Computed values

tetragonal ordered Ge$_{0.25}$Si$_{0.75}$ (space group P$\bar{4}$m2), $\mathrm{Mn_{Si}}$ defect, ordered alloy, host site 2g (neighbors: 2 × Si, 2 × Ge, ⟨d⟩ = 2.38 Å) by HSE06 => distance between Mn and its nearest neighbor Si in the +1 charge state 2.50 Å, displacement of Mn from the lattice site in charge state +1 0.01 Å, distance between Mn and its nearest neighbor Si in the 0 charge state 2.43 Å, displacement of Mn from the lattice site in charge state 0 0.10 Å, distance between Mn and its nearest neighbor Si in the -1 charge state 2.43 Å, displacement of Mn from the lattice site in charge state -1 0.07 Å